HSE06-D3(BJ) on r²SCAN+rVV10 geometries run on a bilayer of HfSSe (Se-Hf-S from the bottom) on HfS2 sliding from AbC AbC to AbC BcA stacking, sites lettered from the bottom, anions in capitals, strained to a common lattice (remark: not checked against measurements) finished: change in the electrostatic potential offset (upper vacuum plateau minus lower) = 29.9 mV, reversible 2D polarisation P⊥ (half the absolute change in perpendicular dipole moment per unit area) = 0.132 pC/m
HSE06-D3(BJ) on r²SCAN+rVV10 geometries run on SnSSe(Se-Sn-S)/SnS₂ on sliding AbC AbC → AbC BcA, SnSSe on top and its atoms listed from the bottom, stacking sequence read from the bottom up, capital letters denote anions, lattice-matched by strain (remark: not checked against measurements) finished: change in the electrostatic potential offset (upper vacuum plateau minus lower) = -29.3 mV, reversible 2D polarisation P⊥ (half the absolute change in perpendicular dipole moment per unit area) = 0.130 pC/m